DFT results

HSE predicts that Cd2Hg2STe3 [P3m1] (-0.5% biaxial strain in the (0001) plane) has a calculated lowest direct bandgap of 0.215 eV, a strain energy of 0.384 meV per atom and an average in-plane stress (tensile positive) of -0.378 GPa.
BLYP predicts that IrRh3Al12 [Imm2] (shear strain of +1.8% between the [100] and [001] directions) has a density of states N(E) averaged over approximately EF ± 0.4 eV of 0.209 states/eV per atom.
GGA-PBEsol gives Cr3Pt4 [I4/mmm] (on the lattice of Cr3Rh4) a density of states N(E) averaged over approximately EF ± 0.2 eV of 1.059 states/eV per atom.
MACE-MPA-0 (machine-learned potential) predicts that Zr2NiSbP [P63/mmc] (+2.4% biaxial strain in the (0001) plane) has a strain energy of 12.48 meV per atom and an average in-plane stress (tensile positive) of 4.334 GPa.
r2SCAN+SOC predicts that Nb5WCo4 [P4/mmm] (+1.5% uniaxial strain along [001]) has a density of states N(E) averaged over approximately EF ± 0.2 eV of 1.118 states/eV per atom.
DFT-LDA gives NbMnAs [P-62m] (remark: not the ground state; doubtful: it relaxed to a cell whose proportions differ from the given one's by over 8%) an orbital part of the moment on the most strongly magnetic element of 0.008 μ_B, a Poisson's ratio (Voigt–Reuss–Hill average) of 0.336, a polycrystalline longitudinal sound velocity of 6.276 km/s, a transverse wave speed cT in a polycrystalline solid of 3.122 km/s and a Debye temperature ΘD from the average sound velocity of 437.0 K.
r²SCAN gives Ba4Sr3MgGe4 [Pm] an atomic volume of 34.5 Å^3/atom.
GW (G0W0@PBEsol) predicts that GeSiO4 [Cmmm] (on the lattice of SnSiO4) has a calculated lowest direct bandgap of 2.951 eV.